## (101) surface of α-cristobalite SiO₂ with 4.9 Q³ silanols per nm², reaction O-AlMe2* + OH → O-AlMe(OH)* + Me (ligand's substitution by a radical; following O-H* + AlMe3 → O-AlMe2* + CH4; the grafted Al is bonded to one O and one OH of the surface), 1.63 nm² supercell
r2SCAN+rVV10 results
remark: not checked against measurements; an electron probably moves on adsorption; the surface has already gained unpaired spins
intrinsic activation energy (adsorbed state to transition state): 0.12 eV